Calculated properties

We ran HSE on Ni1 Rh1 Zn2 in Fm3̄m, No. 225 and found that its DOS near E_F (about ±0.2 eV) is 0.261 states/eV per atom and its Fermi velocity averaged over the Fermi surface is 7.119 10⁵ m/s.
When ScZr3C in Pm-3m is calculated with SOGGA11, the DOS near E_F (about ±0.2 eV) is 1.083 states/eV per atom.
We ran r²SCAN on Co3 Si1 in P6₃/mmc, No. 194 ((101̄0)-plane biaxial strain: +1%) and found that its DOS near E_F (about ±0.2 eV) is 0.922 states/eV per atom, its strain energy is 3.398 meV/atom and its average of the two in-plane principal stresses (tension taken as positive) is 5.205 GPa.
We ran HSE on ReB3 in R-3m and found that its DOS near E_F (about ±0.2 eV) is 0.251 states/eV per atom.
When C2 Ni1 Y1 in Amm2, No. 38 is calculated with vdW-DF-C09, the DOS near E_F (about ±0.2 eV) is 0.333 states/eV per atom and the Fermi velocity averaged over the Fermi surface is 3.437 10⁵ m/s.
When ZrTiAg in I4mm (-1% uniaxial strain along [100]) is calculated with HSE, the DOS near E_F (about ±0.2 eV) is 0.374 states/eV per atom, the Fermi velocity averaged over the Fermi surface is 5.002 10⁵ m/s, the strain energy is 0.751 meV/atom and the tension-positive uniaxial stress is -1.245 GPa.
When B2 cobalt aluminide in Pm3̄m, No. 221 (shear strain of +1.2% between the [110] and [001] directions) is calculated with HSE, the DOS near E_F (about ±0.2 eV) is 0.199 states/eV per atom, the Fermi velocity averaged over the Fermi surface is 3.568 10⁵ m/s, the strain energy is 0.852 meV/atom and the shear stress τ is 2.055 GPa.
We ran LAK on ScZr3O in Pm-3m and found that its DOS near E_F (about ±0.2 eV) is 0.996 states/eV per atom.